Computed values

When As_Si–Pt_Si in Si-I (spin-polarized, total moment 0 μB at charge state +1 and 1 μB at charge state 0) is calculated with HSE06 (remark: such energies were too low in their lab check), the vertical emission energy if radiative (electron capture at charge +1) is 0.42 eV, the vertical photoionization energy (electron release from charge 0) is 0.67 eV, the vertical emission energy if radiative (hole capture at charge 0) is 0.47 eV and the vertical photoionization energy (hole release from charge +1) is 0.72 eV.
We ran DD-r2SCAN on Sb_Hf in HfZrO4 in Pc, no. 7 (spin-polarized, total moment 1 μB at charge state -4 and 0 μB at charge state -5) (remark: one charge is never the lowest (negative U); the same atoms are lower as another defect; an unsure charge correction; the host also self-traps holes; such values missed their lab check) and found that its vertical emission energy if radiative (hole capture at charge -5) is 3.95 eV.
We ran r²SCAN on interstitial H in h-BN in P63/mmc (net spin 1 μB at charge 0 and 0 μB at charge -1) (remark: one charge is never the lowest (negative U); such energies were too low in their lab check) and found that its vertical emission energy if radiative (electron capture at charge 0) is 1.77 eV, its vertical photoionization energy (electron release from charge -1) is 3.48 eV, its vertical emission energy if radiative (hole capture at charge -1) is 1.30 eV and its vertical photoionization energy (hole release from charge 0) is 3.02 eV.
We ran DD-r2SCAN on H_i–O_i in 4H-SiC (spin state with total moment 1 μB for defect charge 0 and 0 μB for defect charge -1, metastable form of the defect at charge 0) (remark: one charge is never the lowest (negative U); such values missed their lab check) and found that its vertical emission energy if radiative (electron capture at charge 0) is 1.98 eV, its vertical photoionization energy (electron release from charge -1) is 3.18 eV, its vertical emission energy if radiative (hole capture at charge -1) is 0.33 eV and its vertical photoionization energy (hole release from charge 0) is 1.53 eV.
When As_C–V_C in cubic diamond (C) (spin-polarized, total moment 2 μB at charge state +1 and 1 μB at charge state 0) is calculated with HISS (remark: such values missed their lab check), the vertical emission energy if radiative (electron capture at charge +1) is 4.98 eV, the vertical photoionization energy (electron release from charge 0) is 5.33 eV, the vertical emission energy if radiative (hole capture at charge 0) is 0.69 eV and the vertical photoionization energy (hole release from charge +1) is 1.04 eV.
We ran r²SCAN on La_Zr in monoclinic ZrO2 in P21/c, no. 14 (spin-polarized, total moment 2 μB at charge state +1 and 1 μB at charge state 0) (remark: the same atoms are lower as another defect; one charge would lose its carrier to a band; such energies were too low in their lab check) and found that its vertical emission energy if radiative (electron capture at charge +1) is 3.32 eV.
We ran HISS on F on O's site next to interstitial H in alpha-Al2O3 in R-3c (net spin 1 μB at charge +3 and 0 μB at charge +2, in a metastable form at charge +3) (remark: the pair isn't bound at some charges; such values missed their lab check) and found that its vertical emission energy if radiative (electron capture at charge +3) is 7.08 eV and its vertical photoionization energy (hole release from charge +3) is 2.37 eV.
We ran DD-r2SCAN on Ca_Ga–V_Ga in beta-Ga2O3 in C2/m, no. 12 (4-fold O-coordinated Ga site (mean distance 1.84 Å) and 6-fold O-coordinated Ga site (mean distance 2.00 Å), total magnetic moment 1 μB for q = +1 and 2 μB for q = 0) (remark: the same atoms are lower as another defect; the spin is unsure; may be a broken-symmetry spin state; the host also self-traps holes; such values missed their lab check) and found that its vertical emission energy if radiative (hole capture at charge 0) is 0.52 eV and its vertical photoionization energy (hole release from charge +1) is 3.31 eV.
When S on O's site next to interstitial H in monoclinic HfO2 in P21/c (on the O site with 3 Hf neighbours at a mean 2.08 Å, net spin 1 μB at charge 0 and 0 μB at charge -1) is calculated with HISS (remark: one charge is never the lowest (negative U); the host also self-traps holes; such values missed their lab check), the vertical emission energy if radiative (hole capture at charge -1) is 1.68 eV and the vertical photoionization energy (hole release from charge 0) is 5.44 eV.
We ran r²SCAN on Fe_Ga–V_Ga in wurtzite GaN in P63mc, no. 186 (spin-polarized, total moment 2 μB at charge state 0 and 3 μB at charge state -1) (remark: the spin is unsure; may be a broken-symmetry spin state; such energies were too low in their lab check) and found that its vertical emission energy if radiative (electron capture at charge 0) is 1.05 eV, its vertical photoionization energy (electron release from charge -1) is 1.75 eV, its vertical emission energy if radiative (hole capture at charge -1) is 0.61 eV and its vertical photoionization energy (hole release from charge 0) is 1.32 eV.
When a vanadium-for-Y substitution in cubic Y2O3 (Y site in a shell of 6 O, mean radius 2.28 Å, charge states +1 and 0 with net moments of 1 μB and 2 μB respectively) is calculated with HISS (remark: the host also self-traps holes; such values missed their lab check), the vertical emission energy if radiative (hole capture at charge 0) is 1.43 eV and the vertical photoionization energy (hole release from charge +1) is 4.07 eV.
We ran HISS on Sb_Si–V_Si in zinc-blende SiGe (atomically ordered alloy, net magnetization 1 μB/cell (q = 0), 2 μB/cell (q = -1)) (remark: the same atoms are lower as another defect; the spin is unsure; such values missed their lab check) and found that its vertical emission energy if radiative (electron capture at charge 0) is 0.53 eV, its vertical photoionization energy (electron release from charge -1) is 0.84 eV, its vertical emission energy if radiative (hole capture at charge -1) is 0.51 eV and its vertical photoionization energy (hole release from charge 0) is 0.82 eV.
When Cr_Sn in tetragonal rutile SnO2 (spin-polarized, total moment 2 μB at charge state +2 and 1 μB at charge state +1) is calculated with DD-r2SCAN (remark: the spin is unsure; such values missed their lab check), the vertical emission energy if radiative (electron capture at charge +2) is 1.73 eV and the vertical photoionization energy (hole release from charge +2) is 2.26 eV.
We ran DD-r2SCAN on Cr_Zn in sphalerite ZnSe (spin-polarized, total moment 4 μB at charge state 0 and 5 μB at charge state -1) (remark: such values missed their lab check) and found that its vertical emission energy if radiative (electron capture at charge 0) is 0.30 eV, its vertical photoionization energy (electron release from charge -1) is 0.74 eV, its vertical emission energy if radiative (hole capture at charge -1) is 2.07 eV and its vertical photoionization energy (hole release from charge 0) is 2.51 eV.
We ran HISS on Na_Mg in rock-salt MgO (spin-polarized, total moment 1 μB at charge state 0 and 0 μB at charge state -1) (remark: such values missed their lab check) and found that its vertical emission energy if radiative (electron capture at charge 0) is 5.59 eV and its vertical photoionization energy (hole release from charge 0) is 2.22 eV.
We ran DD-r2SCAN on Mg_Si–H_i in beta-Si3N4 (spin state with total moment 1 μB for defect charge 0 and 0 μB for defect charge -1, metastable form of the defect at charge -1) (remark: such values missed their lab check) and found that its vertical emission energy if radiative (electron capture at charge 0) is 4.51 eV, its vertical photoionization energy (electron release from charge -1) is 6.36 eV, its vertical emission energy if radiative (hole capture at charge -1) is 0.59 eV and its vertical photoionization energy (hole release from charge 0) is 2.44 eV.
When Tc_Ti in tetragonal SrTiO3 (spin-polarized, total moment 0 μB at charge state +3 and 1 μB at charge state +2) is calculated with HISS (remark: depends on the cell's size; may include a distortion of the host itself; such values missed their lab check), the vertical emission energy if radiative (electron capture at charge +3) is 1.86 eV, the vertical photoionization energy (electron release from charge +2) is 3.85 eV, the vertical emission energy if radiative (hole capture at charge +2) is 0.21 eV and the vertical photoionization energy (hole release from charge +3) is 2.19 eV.
We ran r²SCAN on Au_Ti in rutile (TiO2) (net spin moment of 1 μB for the 0 charge state and 0 μB for the -1, metastable (not ground-state) structure at 0 and -1) (remark: one charge is never the lowest (negative U); depends on the cell's size; a lower state was found; such energies were too low in their lab check) and found that its vertical emission energy if radiative (electron capture at charge 0) is 0.46 eV and its vertical photoionization energy (electron release from charge -1) is 1.84 eV.